Computed values

[LDA] tetragonal (P42/nmc) ZrO2 with Si on 3.12% of the cation sites, stress-free, one quasi-random Zr31SiO64 cell (remark: not checked against measurements): shortest lattice parameter of the pseudocubic cell = 5.031 Å, intermediate pseudocubic lattice constant = 5.031 Å, longest pseudocubic axis = 5.078 Å
[r2SCAN] P42/nmc tetragonal HfO2 containing 3.12% aluminum and 3.12% vanadium on the metal sites, stress-free, Hf30AlVO64 SQS supercell, one configuration (remark: not checked against measurements; the tetragonal cell is distorted, and is tetragonal only on average): shortest lattice parameter of the pseudocubic cell = 5.053 Å, intermediate pseudocubic lattice constant = 5.054 Å, longest pseudocubic axis = 5.204 Å
[r2SCAN] monoclinic (P21/c) Hf0.5Zr0.5O2 with Gd on 12.5% of the cation sites and compensating vacancies on 3.12% of the O sites, clamped to the polar phase's (111) plane at +2% biaxial strain, in its own lowest orientation, one quasi-random Hf14Zr14Gd4O62 cell (remark: not checked against measurements): shortest lattice parameter of the pseudocubic cell = 5.041 Å, intermediate pseudocubic lattice constant = 5.183 Å, longest pseudocubic axis = 5.355 Å
[LDA] Ge-doped tetragonal Hf0.5Zr0.5O2 (P42/nmc) with 6.25% of the cation sites substituted, Hf15Zr15Ge2O64 SQS supercell, one configuration, matched to the polar phase's (111) plane at +3% biaxial strain, own lowest-energy orientation (remark: not checked against measurements; the tetragonal cell is distorted, and is tetragonal only on average): shortest lattice parameter of the pseudocubic cell = 5.033 Å, intermediate pseudocubic lattice constant = 5.095 Å, longest pseudocubic axis = 5.183 Å
[LDA] monoclinic (P21/c) ZrO2 with Y on 12.5% of the cation sites and compensating vacancies on 3.12% of the O sites, with the dopants clustered on neighbouring sites, unstrained Zr28Y4O62 supercell: shortest lattice parameter of the pseudocubic cell = 5.142 Å, intermediate pseudocubic lattice constant = 5.184 Å, longest pseudocubic axis = 5.284 Å
[PBEsol] oxygen-deficient antipolar Pbca HfO2 with cation fractions of 6.25% Al and 3.12% Ce compensated by vacancies at 1.56% of the oxygen positions, stress-free, Hf29Al2CeO63 SQS supercell, one configuration (remark: not checked against measurements): shortest lattice parameter of the pseudocubic cell = 4.995 Å, intermediate pseudocubic lattice constant = 5.032 Å, longest pseudocubic axis = 5.198 Å
[LDA] monoclinic (P21/c) HfO2 with Sn on 3.12% of the cation sites and uncompensated vacancies on 3.12% of the O sites, stress-free, one quasi-random Hf31SnO62 cell (remark: not checked against measurements): shortest lattice parameter of the pseudocubic cell = 5.047 Å, intermediate pseudocubic lattice constant = 5.123 Å, longest pseudocubic axis = 5.236 Å
[r2SCAN] Hf0.5Zr0.5O2, polar orthorhombic phase (Pca21), Hf16Zr16O64 SQS supercell, one configuration, matched to the polar phase's (001) plane at +2% biaxial strain, own lowest-energy orientation (remark: not checked against measurements): shortest lattice parameter of the pseudocubic cell = 4.995 Å, intermediate pseudocubic lattice constant = 5.152 Å, longest pseudocubic axis = 5.372 Å
[LDA] Ti-substituted Pbca ZrO2 (antipolar orthorhombic), Ti/(all cations) = 37.5%, stress-free, Zr20Ti12O64 SQS supercell, one configuration (remark: not checked against measurements): shortest lattice parameter of the pseudocubic cell = 4.855 Å, intermediate pseudocubic lattice constant = 4.924 Å, longest pseudocubic axis = 5.100 Å
[PBEsol] Y,Ce-codoped t-HfO2 (P42/nmc) with 12.5% Y and 6.25% Ce on the cation sublattice and 3.12% of O sites vacant for charge compensation, stress-free, Hf26Y4Ce2O62 SQS supercell, one configuration (remark: the tetragonal cell is distorted, and is tetragonal only on average): shortest lattice parameter of the pseudocubic cell = 5.113 Å, intermediate pseudocubic lattice constant = 5.114 Å, longest pseudocubic axis = 5.164 Å
[LDA] Sc-doped m-Hf0.5Zr0.5O2 (P21/c), 6.25 cat% Sc, with 1.56% compensating O vacancies, Hf15Zr15Sc2O63 SQS supercell, one configuration, matched to the polar phase's (111) plane at +3% biaxial strain, own lowest-energy orientation (remark: not checked against measurements): shortest lattice parameter of the pseudocubic cell = 4.930 Å, intermediate pseudocubic lattice constant = 5.090 Å, longest pseudocubic axis = 5.292 Å
[LDA] tetragonal (P42/nmc) ZrO2 with Gd on 6.25% of the cation sites and compensating vacancies on 1.56% of the O sites, clamped to the polar phase's (111) plane at +1% biaxial strain, in its own lowest orientation, one quasi-random Zr30Gd2O63 cell (remark: not checked against measurements): shortest lattice parameter of the pseudocubic cell = 5.066 Å, intermediate pseudocubic lattice constant = 5.080 Å, longest pseudocubic axis = 5.148 Å
[HSE06] Si-doped tetragonal HfO2 (P42/nmc) with 12.5% of the cation sites substituted, stress-free, Hf28Si4O64 SQS supercell, one configuration (remark: not checked against measurements; the tetragonal cell is distorted, and is tetragonal only on average): shortest lattice parameter of the pseudocubic cell = 5.011 Å, intermediate pseudocubic lattice constant = 5.047 Å, longest pseudocubic axis = 5.251 Å
[r2SCAN+rVV10] Pca2₁ ZrO2 with 6.25% Ce on the cation sites, Zr30Ce2O64 SQS supercell, one configuration, matched to the polar phase's (001) plane at -2% biaxial strain, own lowest-energy orientation (remark: not checked against measurements): shortest lattice parameter of the pseudocubic cell = 4.986 Å, intermediate pseudocubic lattice constant = 5.183 Å, longest pseudocubic axis = 5.309 Å
[r2SCAN] tetragonal P42/nmc HfO2 with Be substituting 6.25% of the cation sites and charge-compensating vacancies on 3.12% of the O sites, stress-free, Hf30Be2O62 SQS supercell, one configuration (remark: not checked against measurements; the tetragonal cell is distorted, and is tetragonal only on average): shortest lattice parameter of the pseudocubic cell = 5.066 Å, intermediate pseudocubic lattice constant = 5.071 Å, longest pseudocubic axis = 5.158 Å
[LDA] Er-doped m-HfO2 (P21/c), 6.25 cat% Er, with 1.56% compensating O vacancies, Hf30Er2O63 SQS supercell, one configuration, matched to the polar phase's (001) plane at -2% biaxial strain, own lowest-energy orientation (remark: not checked against measurements): shortest lattice parameter of the pseudocubic cell = 4.891 Å, intermediate pseudocubic lattice constant = 5.089 Å, longest pseudocubic axis = 5.319 Å
[PBEsol] tetragonal (P42/nmc) Hf0.5Zr0.5O2 with N on 1.56% of the anion sites and F on 1.56% of the anion sites, stress-free, one quasi-random Hf16Zr16O62NF cell (remark: not checked against measurements): shortest lattice parameter of the pseudocubic cell = 5.064 Å, intermediate pseudocubic lattice constant = 5.065 Å, longest pseudocubic axis = 5.180 Å
[PBEsol] m-phase ZrO2 (P21/c) containing lanthanum at 6.25% and tantalum at 6.25% of all cations, stress-free, Zr28La2Ta2O64 SQS supercell, one configuration (remark: not checked against measurements): shortest lattice parameter of the pseudocubic cell = 5.158 Å, intermediate pseudocubic lattice constant = 5.237 Å, longest pseudocubic axis = 5.317 Å
[r2SCAN+rVV10] t-phase HfO2 (P42/nmc) doped with 6.25% La (cation-site basis) and 3.12% F (anion-site basis), stress-free, Hf30La2O62F2 SQS supercell, one configuration (remark: not checked against measurements): shortest lattice parameter of the pseudocubic cell = 5.090 Å, intermediate pseudocubic lattice constant = 5.106 Å, longest pseudocubic axis = 5.207 Å
[r2SCAN+rVV10] P42/nmc tetragonal ZrO2 containing 3.12% magnesium and 3.12% molybdenum on the metal sites, stress-free, Zr30MgMoO64 SQS supercell, one configuration (remark: not checked against measurements): shortest lattice parameter of the pseudocubic cell = 5.080 Å, intermediate pseudocubic lattice constant = 5.082 Å, longest pseudocubic axis = 5.198 Å
[LDA] tetragonal P42/nmc HfO2 with Gd substituting 6.25% of the cation sites and charge-compensating vacancies on 1.56% of the O sites, Hf30Gd2O63 SQS supercell, one configuration, matched to the polar phase's (111) plane at +3% biaxial strain, own lowest-energy orientation (remark: not checked against measurements; the tetragonal cell is distorted, and is tetragonal only on average): shortest lattice parameter of the pseudocubic cell = 5.073 Å, intermediate pseudocubic lattice constant = 5.083 Å, longest pseudocubic axis = 5.171 Å
[r2SCAN] antipolar Pbca phase of ZrO2 with Ca substituted on 3.12% of the cation sites and 1.56% of the O sites vacant for charge compensation, Zr31CaO63 SQS supercell, one configuration, matched to the polar phase's (111) plane at -3% biaxial strain, own lowest-energy orientation (remark: not checked against measurements): shortest lattice parameter of the pseudocubic cell = 5.005 Å, intermediate pseudocubic lattice constant = 5.072 Å, longest pseudocubic axis = 5.218 Å
[PBEsol] tetragonal (P42/nmc) HfO2 with uncompensated vacancies on 4.69% of the O sites, stress-free, Hf32O61 cell (remark: not checked against measurements): shortest lattice parameter of the pseudocubic cell = 5.035 Å, intermediate pseudocubic lattice constant = 5.037 Å, longest pseudocubic axis = 5.155 Å
[r2SCAN+rVV10] Zr-doped tetragonal HfO2 (P42/nmc) with 75% of the cation sites substituted, stress-free, Zr24Hf8O64 SQS supercell, one configuration: shortest lattice parameter of the pseudocubic cell = 5.073 Å, intermediate pseudocubic lattice constant = 5.073 Å, longest pseudocubic axis = 5.195 Å